Relaxed structures from a DFT study of the gas-phase oxidative addition Cu(hfac) + SiH2Cl2 → Cu(SiH2Cl)(hfac)Cl; hfac: hexafluoroacetylacetonate

They can include metastable forms and fragments. Learned potentials proposed many of the starting structures.

A free molecule (5 C, 2 Cl, 1 Cu, 6 F, 3 H, 2 O and 1 Si atoms, triplet), relaxed in ωB97X-D3(BJ):
20
pbc="F F F"
Cu -1.302 -0.914 1.396
Cl -2.275 -2.14 2.82
O -1.011 -1.306 -0.442
C -0.489 -0.498 -1.257
C -0.12 0.832 -1.031
H 0.327 1.407 -1.838
C -0.324 1.435 0.213
O -0.819 0.915 1.251
C 0.078 2.914 0.415
F -0.997 3.634 0.76
F 0.985 3.006 1.395
F 0.603 3.451 -0.695
C -0.255 -1.122 -2.653
F -1.412 -1.58 -3.148
F 0.254 -0.239 -3.523
F 0.6 -2.147 -2.547
Si 1.118 -1.876 2.235
H 1.392 -1.5 3.644
H 1.173 -3.338 1.997
Cl 2.473 -0.935 1.007

An intermediate (5 C, 2 Cl, 1 Cu, 6 F, 3 H, 2 O and 1 Si atoms, singlet), relaxed in ωB97X-D3(BJ):
20
pbc="F F F"
Cu -1.856 0.376 -0.385
O -1.109 1.63 0.906
C 0.081 1.554 1.293
C 1.081 0.634 0.93
H 2.062 0.738 1.384
C 0.883 -0.41 0.013
O -0.155 -0.717 -0.623
C 2.076 -1.349 -0.296
F 1.753 -2.617 0.011
F 2.365 -1.304 -1.609
F 3.191 -1.034 0.38
C 0.449 2.661 2.313
F 0.291 3.871 1.752
F -0.361 2.589 3.382
F 1.716 2.575 2.753
Cl -3.461 -2.941 -3.718
Si -2.305 -1.894 -2.414
H -1.223 -1.224 -3.141
H -1.929 -2.753 -1.287
Cl -3.548 -0.385 -1.643
